crystal & symmetry & method & remark & result \\
\hline
AlBNP & P3m1, #156 & r2SCAN & - & density of states within about 0.2 eV of the Fermi energy 0.130 states/eV per atom \\
Ca$_{2}$NF (calcium nitride fluoride) & P$\bar{3}$m1, #164 & r2SCAN & doubtful & hole effective mass (harmonic mean over directions) 1.405 mₑ \\
Li6LaYAs4 & P2/m & SevenNet-0+D3(BJ) (machine-learned potential) & - & V/N 17.6 A^3/atom \\
InAlO$_{3}$ & P6$_{3}$/mmc, #194 & HSE06@PBE & - & theoretical min. direct gap 4.355 eV \\